{"compound": "lithium aluminum selenide", "space_group": "P-4m2", "method": "r²SCAN+rVV10", "atomic volume [Å³ per atom]": 22}
{"compound": "Al2GaSc3N6", "space_group": "P-3m1", "method": "LAK", "remark": "doubtful: it includes the strain energy of another functional's geometry", "ΔH_f [eV/atom]": -1.5}
{"compound": "NbLaSe4", "space_group": "C2/c", "method": "DFT (PBEsol)", "Se-site bond distance averaged over the first neighbor shell [Å]": 2.537}
{"compound": "TiCaK2S4", "space_group": "P2/m", "method": "r2SCAN meta-GGA", "remark": "without LO-TO splitting", "highest phonon wavenumber at q = 0 (without LO–TO splitting) [cm-1]": 312}
{"compound": "KCsPH", "space_group": "P3m1", "method": "DFT (PBEsol)", "wavenumber of the lowest-lying optical phonon at the Brillouin zone centre (negative if imaginary) [cm-1]": 66.34, "mean high-frequency relative permittivity": 4.641, "directionally averaged long-wavelength refractive index": 2.154}
{"compound": "PdK2H6", "space_group": "Fm-3m", "method": "HSE06 hybrid DFT", "theoretical lowest direct bandgap [eV]": 4.546}
{"compound": "CdSnSTe", "space_group": "Pmm2", "method": "MS0", "density of states within about 0.2 eV of the Fermi energy [states/eV per atom]": 0.061}
{"compound": "ScLiTe2", "space_group": "P3m1", "method": "r2SCAN meta-GGA", "ΔH_f [eV/atom]": -1.4}
{"compound": "Hf3NbCN2", "space_group": "I4mm", "method": "HSE06 hybrid DFT", "atomic volume [Å³ per atom]": 13}
{"compound": "Al3As2Sb", "space_group": "P31m", "method": "TASK", "hole conductivity effective mass (directional harmonic mean) [m_0]": 0.331}
{"compound": "ZnSr2O2ClBr", "space_group": "I4mm", "method": "MS1", "electron effective mass m* [m_0]": 0.37}
{"compound": "Zn2CaSr3N3Cl3", "space_group": "Cm", "method": "r2SCAN meta-GGA", "remark": "doubtful", "hole conductivity effective mass (directional harmonic mean) [m_0]": 1.157}
{"compound": "BiMgRaH", "space_group": "P3m1", "method": "PET-MAD-S 1.6 (machine-learned potential)", "atomic volume [Å³ per atom]": 29}
{"compound": "ordered SnS0.4Te0.6", "space_group": "Cm", "system": "(001) biaxial strain, ε = +2%", "method": "DFT-LDA", "theoretical E_g [eV]": 0.0}
{"compound": "ordered Sb2Se2Te0.5S0.5", "space_group": "P2/m", "system": "-1.5% biaxial strain parallel to (001), zero out-of-plane strain", "method": "HISS", "theoretical lowest direct bandgap [eV]": 0.448}
{"compound": "NiAs-type SnAu", "method": "r²SCAN+D3(BJ)", "density of states within about 0.2 eV of the Fermi energy [states/eV per atom]": 0.317, "mean Fermi speed [10⁵ m/s]": 12.07}
{"compound": "Al2In4NSbAs4", "space_group": "Pm", "system": "+1.5% [100] uniaxial strain", "method": "PBE0-1/3", "atomic volume [Å³ per atom]": 25}
{"compound": "Ca3Sb2S4Te2", "space_group": "R-3m", "method": "HSE06+D3(BJ)", "theoretical E_g [eV]": 1.4}
{"compound": "AlYPAs", "space_group": "P3m1", "method": "MACE-MPA-0 (machine-learned potential)", "atomic volume [Å³ per atom]": 27}
{"compound": "AuBa2", "space_group": "R-3m", "method": "PET-OMAD-S (machine-learned potential)", "atomic volume [Å³ per atom]": 46}
{"compound": "AuPdSrSi2", "space_group": "I-4m2", "system": "-1.2% [110] uniaxial strain", "method": "MACE-MPA-0 (machine-learned potential)", "wavenumber of the lowest-lying optical phonon at the Brillouin zone centre (negative if imaginary) [cm-1]": 59.81}
{"compound": "Pt7Ag", "space_group": "Fm-3m", "method": "EAM (force field)", "Voigt–Reuss–Hill shear modulus [GPa]": 64.62, "aggregate Young's modulus Y (VRH) [GPa]": 179.7, "C11 [GPa]": 334.5, "C12 [GPa]": 242.8, "C44 [GPa]": 81.31, "VRH Poisson's ratio": 0.390}
{"compound": "SrMg2SbBi", "space_group": "P3m1", "method": "DFT (PBEsol)", "bulk modulus B [GPa]": 39}
{"compound": "TiMg", "space_group": "P-6m2", "method": "r2SCAN meta-GGA", "ΔH_f [eV/atom]": 0.1}
{"compound": "RuWVTa", "space_group": "P4mm", "system": "-4.5% [110] uniaxial strain, lateral dimensions fixed", "method": "r2SCAN meta-GGA", "remark": "without LO-TO splitting", "highest phonon wavenumber at q = 0 (without LO–TO splitting) [cm-1]": 320}
{"compound": "Cs3FI2", "space_group": "P-3m1", "method": "SevenNet-0 (machine-learned potential)", "remark": "doubtful: it relaxed to a cell whose proportions differ from the given one's by over 8%", "atomic volume [Å³ per atom]": 47}
{"compound": "InSc5N6", "space_group": "P-3m1", "method": "LAK", "theoretical E_g [eV]": 1.0}
{"compound": "ordered TiPtGe0.5Si0.5", "space_group": "R3m", "system": "(0001) biaxial strain, ε = -1%", "method": "DFT (PBEsol)", "wavenumber of the lowest-lying optical phonon at the Brillouin zone centre (negative if imaginary) [cm-1]": 60.62}
{"compound": "Sn3Ti2S7Se3", "space_group": "P3m1", "system": "+1.5% [11-20] uniaxial strain", "method": "PET-OMAD-S+D3(BJ) (machine-learned potential)", "remark": "without LO-TO splitting", "highest phonon wavenumber at q = 0 (without LO–TO splitting) [cm-1]": 364}
{"compound": "CuAlRu2", "space_group": "R-3m", "method": "PET-OMat-S (machine-learned potential)", "Voigt–Reuss–Hill shear modulus [GPa]": 76.05, "aggregate Young's modulus Y (VRH) [GPa]": 201.9, "C11 [GPa]": 319.3, "C12 [GPa]": 146.0, "C13 [GPa]": 119.7, "C33 [GPa]": 342.3}
{"compound": "AgPdN2", "space_group": "R-3m", "system": "at the lattice parameters of PdAgO2", "method": "DFT-LDA", "theoretical E_g [eV]": 0.0}
{"compound": "ordered InAs0.4Sb0.6", "space_group": "Imm2", "system": "(001) biaxial strain, ε = -3%", "method": "r2SCAN meta-GGA", "strain energy E_s [meV/atom]": 13.15, "half-trace of the in-plane stress tensor (compression negative) [GPa]": -2.242}